r2SCAN predicts that N on O's site next to S on O's site in wurtzite ZnO (space group P63mc) (charge -1, C1 symmetry) has a mean N–Zn distance (defect N to 4 Zn neighbours) of 1.904 Å and a net μ_spin of 0 μ_B.